Q: What does r²SCAN give for an O atom (of a hydroxyl; neighbours Zn at 1.97 Å (which has 4 O), In at 2.12 Å (6 O); H at 0.971 Å; 0.97 Å from the defect) at interstitial H (charge +1; as a hydroxyl; nearest metals Zn at 2.4 Å, In at 2.7 Å, Zn at 2.9 Å, Ga at 3.0 Å and Zn at 3.0 Å) in amorphous InGaZnO4 (cooled at 3 K/ps) (remark: not checked against measurements; a learned potential made the glass; includes a lasting rearrangement of the glass; without the cell's charged background, about 0.2 eV higher per unit of positive charge; with the core hole its sign may differ)?
A: The O 1s binding energy shift in the initial-state approximation, relative to the O mean in the pristine film is 0.42 eV and the O 1s binding energy shift without final-state effects, relative to the same atom in the absence of the defect is 0.63 eV.